[HSE06 hybrid DFT] SiSn (space group Pmma, no. 51), +3.6% biaxial strain in the (001) plane: calculated minimum vertical band gap = 0.186 eV, E_strain = 23.93 meV/atom, average in-plane normal stress (+ tensile, − compressive) = 3.742 GPa
[r2SCAN meta-GGA] Ge3SeTe2 (space group Immm, no. 71): atomic volume = 25.1 Å³ per atom
[MACE-MPA-0 (machine-learned potential)] HfRuVSi2 (space group I-4m2, no. 119): heat of formation = -0.60 eV per atom
[r2SCAN meta-GGA] Mg2Cd4TeSSe4 (space group C2/m, no. 12), -2.25% biaxial strain in the (001) plane, other dimensions held: mean nearest-neighbour distance = 2.716 Å, shortest Se nearest-neighbour distance = 2.711 Å, largest Se–ligand distance in the first coordination shell = 2.862 Å
[r2SCAN+rVV10] PbSi3C3Sn (space group Pm), +1% biaxial strain in the (001) plane: density of states N(E) averaged over approximately E_F ± 0.2 eV = 0.284 states/eV per atom, E_strain = 2.178 meV/atom, average in-plane normal stress (+ tensile, − compressive) = 2.261 GPa
[r2SCAN meta-GGA] Mn5Si (space group R32, no. 155) (remark: doubtful): elastic stiffness c44 = 81.97 GPa, Poisson's ratio (Voigt–Reuss–Hill average) = 0.244
[PBE0] BaCa2SeO6 (space group R-3, no. 148), +2% biaxial strain in the (0001) plane: lowest zone-center optical phonon frequency (negative if imaginary) = 90.80 cm-1
[MACE-MPA-0 (machine-learned potential)] NiAu2Zn (space group I-4m2, no. 119): heat of formation = -0.09 eV per atom